DFT results

compound, system, method, remark, result
"methylated amorphous SiO2 (a model of SiOCH), with 2.8 Si-CH3 and 1.4 OH per nm², carrying the product of O-H* + Ru(EtCp)(NC4H4) → O-Ru(EtCp)* + pyrrole", "H2 adsorbed, 1.45 nm² cell", transition-state theory on optB88-vdW//r2SCAN+rVV10, not checked against measurements; one patch of a glass that a learned potential made; the reference surface relaxed to a lower form; the slab may have a lower form, Arrhenius E_a for molecular desorption at 250 °C 0.38 eV; base-10 logarithm of the rate constant for desorption of the intact molecule in s⁻¹ at 150 °C 10.8; base-10 logarithm of the rate constant for desorption of the intact molecule in s⁻¹ at 250 °C 11.6; base-10 logarithm of the rate constant for desorption of the intact molecule in s⁻¹ at 350 °C 12.2; base-10 logarithm of the rate constant for desorption of the intact molecule in s⁻¹ at 450 °C 12.6
aminated m-HfO₂(001) slab carrying bridge-bonded NH₂ (3.8 nm⁻²) and bridge-bonded OH (3.8 nm⁻²), "MoO2Cl2 adsorbed, 1.06 nm² cell", transition-state theory on r2SCAN+rVV10, not checked against measurements; the slab has a lower form, Arrhenius E_a for molecular desorption at 250 °C 1.81 eV; log10 of the attempt frequency for molecular desorption in s⁻¹ at 250 °C 18.0; base-10 logarithm of the rate constant for desorption of the intact molecule in s⁻¹ at 150 °C -3.6; base-10 logarithm of the rate constant for desorption of the intact molecule in s⁻¹ at 250 °C 0.6; base-10 logarithm of the rate constant for desorption of the intact molecule in s⁻¹ at 350 °C 3.3; base-10 logarithm of the rate constant for desorption of the intact molecule in s⁻¹ at 450 °C 5.3
clean TiN(100), "MoCl5 adsorbed on a full inhibitor layer of diethyl disulfide (bound by Et2S2 → 2 C2H5S*; 2.8 per nm²), 1.78 nm² cell", transition-state theory on optB88-vdW//r2SCAN+rVV10, "not checked against measurements; its electronic state is in doubt; the adsorbed precursor is ionized, so this holds only at about one per cell; with estimated vibrations", Arrhenius E_a for molecular desorption at 400 °C 1.30 eV; base-10 logarithm of the rate constant for desorption of the intact molecule in s⁻¹ at 250 °C 4.3; base-10 logarithm of the rate constant for desorption of the intact molecule in s⁻¹ at 400 °C 7.2; base-10 logarithm of the rate constant for desorption of the intact molecule in s⁻¹ at 550 °C 8.9
bare W(110), "HfCl4 adsorbed on a full inhibitor layer of pinacolborane (bound by HBpin → BC6H12O2* + ½ H2; 2.7 per nm²), less one molecule per cell,, 1.48 nm² cell", transition-state theory on r2SCAN+rVV10, "not checked against measurements; the inhibitors move aside, over an unknown barrier; with estimated vibrations", Arrhenius E_a for molecular desorption at 250 °C 3.00 eV; log10 of the attempt frequency for molecular desorption in s⁻¹ at 250 °C 18.3; base-10 logarithm of the rate constant for desorption of the intact molecule in s⁻¹ at 150 °C -17.4; base-10 logarithm of the rate constant for desorption of the intact molecule in s⁻¹ at 250 °C -10.6; base-10 logarithm of the rate constant for desorption of the intact molecule in s⁻¹ at 350 °C -5.9